Computed values

Formula & Symmetry & Case & Method & Remark & Surface energy [J/m2] \\
\hline
(010) α-lithium metaborate surface & - & 6.6 Å thick film & GGA-PBEsol & - & 0.6 \\
(11$\bar{2}$0) CdZn$_{2}$S$_{2}$Se surface & P3m1 & 3.9 Å thick film & vdW-DF & doubtful: it includes the strain energy of another functional's geometry & 0.3 \\
(10$\bar{1}$0) NiPt surface & R$\bar{3}$m & 3.9 Å thick film & MEAM (force field) & - & 1.8 \\
(010) CrVP$_{2}$ surface & Imm2 & 7.9 Å thick film & DFT-LDA & doubtful & 3.1 \\
Al5P3As2 & Imm2 & (100) surface, 5.9 Å film & PBE+D3(BJ) & doubtful: it includes the strain energy of another functional's geometry & 1.2 \\
(010) ordered Sr$_{0.5}$Ca$_{0.5}$H$_{2}$ surface & Pmc2$_{1}$ & 6.9 Å thick film & DFT-LDA & doubtful: it includes the strain energy of another functional's geometry & 0.8 \\
Al2CTe & R3m & (11-20) surface, 9.1 Å film & GGA-PBEsol & - & 0.5 \\
(100) BaCuCoAs$_{2}$ surface & I$\bar{4}$m2 & 8.3 Å thick film & GGA-PBE & - & 0.6 \\
(111) cubic strontium chloride surface & - & 16.0 Å thick film & GGA-PBE & - & 0.2 \\
(110) cubic aluminum phosphide surface & - & 13.6 Å thick film & PW91 & doubtful: it includes the strain energy of another functional's geometry & 0.9 \\
(100) TiNbO$_{4}$ surface & P$\bar{4}$2$_{1}$m & 4.8 Å thick film & GGA-PBE & - & 0.8 \\
(001) Hg$_{2}$P$_{3}$Cl surface & C2/c & 3.7 Å thick film & PET-OMat-S+D3(BJ) (machine-learned potential) & - & 0.5 \\
BiSb (bismuth antimonide) & R3m & (11$\bar{2}$0) slab, 6.7 Å thick film & GGA-PBEsol & - & 0.5 \\
(100) ZrTi$_{5}$N$_{6}$ surface & C2/m & 19.2 Å thick film & PET-OMat-S (machine-learned potential) & - & 1.4 \\
YCoO3 & R-3c & (11-20) surface, 10.7 Å film & PET-OMAD-S (machine-learned potential) & - & 1.3 \\
(11$\bar{2}$0) FeCoNi surface & P3m1 & 4.0 Å thick film & PET-OMat-S (machine-learned potential) & - & 2.1 \\